orthorhombic IrWO$_5$ in #38, chlorine-on-oxygen substitution (ClO) (next to 2 Ir and 1 W), 1 in every 20 substituted by r2SCAN-L (remark: doubtful: it includes the strain energy of another functional's geometry) → substitution energy 2.11 eV
rhombohedral KAsF$_6$(11$\bar{2}$0) surface in #166, 11.2-Å-thick slab by r2SCAN+D3(BJ)-ATM → electron affinity 3.49 eV
hexagonal FeCo$_6$P$_4$ in #187, nickel-on-cobalt substitution (NiCo) (4-fold site), 1 in every 18 substituted by r2SCAN meta-GGA (remark: not the ground state; doubtful: the cells may be in different spin or electronic states, so their differences needn't come from the stated change) → substitution energy -0.03 eV
trigonal Mg$_7$In$_2$(0001) surface in #162, 7.8-Å-thick slab by SevenNet-0 (machine-learned potential) → surface energy 0.46 J m⁻²
SbSeCl in P63mc, As substituting for Se, 1 in 18 by DSH → calculated largest E$_g$ near the Fermi energy 0.996 eV, total spin moment per cell 1 Bohr magnetons, maximum site-projected spin moment 0.092 Bohr magnetons
Tl2Se5 in C2/m by DFT (PBEsol) (remark: without LO-TO splitting) → highest phonon wavenumber at q = 0 (without LO–TO splitting) 236 cm-1
tetragonal CuAg$_2$InTiSe$_4$ in #111 by SCAN → atomic volume 26.4 Å³/atom
trigonal Mg$_2$SeI$_2$ in #164, two-dimensional crystal, 2-layer by HSE06+D3 → average distance from each atom to its closest neighbor 2.816 Å, distance between the outermost atomic planes 16.81 Å, average interlayer distance d 10.31 Å
monoclinic CsHf$_2$Br$_9$ in #13, tellurium-on-bromine substitution (TeBr) (site 2 of 5), 1 in every 36 substituted by r2SCAN meta-GGA → substitution energy 2.70 eV
Ta$_4$SnC$_2$P, film with its surfaces parallel to the (11$\bar{2}$0) planes, film thickness ~8 Å, plane indexed on the ordered lattice, Al replacing the outermost Sn atoms by DFT (PBEsol) → near-Fermi-level density of states (DOS, window half-width ≈ 0.2 eV) 0.622 states/eV per atom
monoclinic Pd$_3$Au$_2$AgSn$_6$ in #12, gallium-on-tin substitution (GaSn) (next to 2 Ag, 1 Au and 3 Pd), 1 in every 18 substituted by DFT (PBEsol) → near-Fermi-level density of states (DOS, window half-width ≈ 0.4 eV) 0.358 states/eV per atom
tetragonal Ni$_5$Cu(101) surface in #123, 4.8-Å-thick slab by rMS-RPBEl → magnetic moment 0.62 μ_B/atom